First-principles data

According to HSE06 on r2SCAN geometries, an O atom (bonded to 3 Ga; to 3 Ga and 1 Zn without the defect; 1.96 Å from the defect) at an O vacancy (charge +2; the missing O was bonded to 1 In, 1 Ga and 1 Zn; nearest metals Zn at 2.0 Å, Ga at 2.3 Å, In at 2.5 Å, Ga at 3.1 Å and Ga at 3.3 Å) in amorphous InGaZnO4 (remark: such values missed their lab check; a learned potential made the glass) has a ¹⁷O quadrupolar coupling constant C_Q of 3.79 MHz.